## H-terminated Si0.5Ge0.5(100)-(2×1) (one H per dimer atom), SiH2Cl2 adsorbed, 10 Pa gas pressure, 1.22 nm² cell
transition-state theory on r²SCAN+rVV10 results
remark: not checked against measurements; one random arrangement of the alloy
log10 of the equilibrium fractional coverage by the intact molecule at 250 °C, ignoring reactions: -9.5

## β-Si3N4, H_i–C_Si pair, charge -3, atom: C with 1 H at 1.07 Å, 2 N at 1.51 to 1.53 Å and 1 Si at 2.00 Å, part of the defect
PBEsol ΔSCF on r²SCAN geometries results
remark: such values missed their lab check
C 1s core-level binding energy shift relative to substitutional C on the Si site in charge state 0: -6.13 eV

## freestanding (110)-oriented tetragonal Hf0.5Zr0.5O2 (P42/nmc) thin film with a thickness of 8 cation layers, hkl relative to a 3.6 Å × 3.6 Å × 5.2 Å cell, alternating Hf and Zr cation planes, unpassivated
r²SCAN on r²SCAN+rVV10 geometries results
remark: not checked against measurements; it may have no barrier to the lower form; only metastable
surface formation energy (mean of both faces): 1.76 J/m²
total energy relative to the bulk m-phase (P21/c): 474.8 meV per cation
magnitude of the vacuum-level step across the film: 0.01 eV

## α-Al2O3 (space group R-3c, rhombohedral), V_Al, charge state 0, total spin 3/2, approximate point group C3
PBEsol on HSE06 geometries results
remark: the ground state is unsure
net spin magnetization summed over all Al sites: -0.01 electrons
net spin magnetization summed over all O sites: 3.01 electrons

## bare monoclinic ZrO2(-111), reaction Hf(NEtMe)4 → Hf(NEtMe)3* + NEtMe* (dissociative adsorption), 1.33 nm² cell
rev-vdW-DF2//r²SCAN+rVV10 results
remark: r2SCAN+rVV10 missed its lab check on barriers; a lower path may exist; a more strongly bound state lies off this path; crowded by its periodic images
Ea from the adsorbed state: 0.75 eV
effective energy barrier (largest climb from any state to any later state on the path): 0.75 eV

## HI adsorbed on bare NiSi(010), in the setting Pnma, whose b is the shortest axis, coverage 0.89 per nm², intact
vdW-DF2 results
remark: not checked against measurements; the thin slab distorts; at best metastable, as a reacted form is lower in r2SCAN+rVV10
electronic adsorption energy ΔE_ads, exothermic negative: -0.30 eV

## 3C-SiC (space group F-43m), Fe on C's site, charge +2, 2 unpaired electrons, Fe relaxed off the site, like an interstitial beside a vacancy
r2SCAN results
off-centre shift of iron relative to the lattice site: 1.02 angstrom

## decomposition of adsorbed SiBr2Cl to adsorbed SiBr2 and adsorbed Cl on the silicon-terminated (10-11) face of hexagonal MoSi2
optB88-vdW//rev-vdW-DF2 results
remark: not checked against measurements; the surface itself rearranges
energy of reaction with all species adsorbed separately: -0.82 eV